According to GGA-PBE, NaCrGe2O6 [C2/c, monoclinic] has a largest atomic magnetic moment of 2.36 μB, a saturation magnetic polarisation J_s of 0.29 T and a magnetic energy difference ΔE = E_other − E_FM (lowest-energy other order) of 0.0 meV per magnetic atom. At the r²SCAN level, HfMn3Rh4 [P4/mmm, tetragonal] shows a largest atomic magnetic moment of 3.96 μB, a saturation magnetic polarisation J_s of 1.34 T, a magnitude of the spin polarisation P at the Fermi energy of 50 % and a magnetic energy difference ΔE = E_other − E_FM (lowest-energy other order) of 24 meV per magnetic atom. According to r²SCAN, BaSrCr2O4 [P4/mmm, tetragonal] has a largest atomic magnetic moment of 2.75 μB, a saturation magnetic polarisation J_s of 0.00 T and a magnetic energy difference ΔE = E_other − E_FM (lowest-energy other order) of -273.8 meV per magnetic atom. At the r2SCAN+U level, NiCr2GeO6 [R3] shows a largest atomic magnetic moment of 2.50 μB, a saturation magnetic polarisation J_s of 0.48 T and a magnetic energy difference ΔE = E_other − E_FM (lowest-energy other order) of -22 meV per magnetic atom.